Simulation summary

crystal  symmetry  system  functional  median photon energy of the optical transitions [eV]
Sb2S3  R-3c  at 1 GPa  TM  3.599